DFT results

| formula | case | method | remark | Fermi level above the monoclinic ZrO2 VBM at which charge states +1 and -1 have equal formation energy [eV] |
|---|---|---|---|---|
| hydrogen interstitial near the interface between monoclinic ZrO2(001) and amorphous SiO2 | depth of 6.8 Å in amorphous SiO2 from interface 2, 1 O neighbor(s) in charge state +1, 1 Si neighbor(s) in charge state -1 | HISS | one site in one model; its depth differs with its charge; the same calculation in HSE06 missed its lab check | 5.00 |